Task: estimate the PBEsol+D3(BJ) result for a (001) slab of CsI3 in Pnma (t_film = 15.7 Å).
Answer: ionization potential (IP) 6.08 eV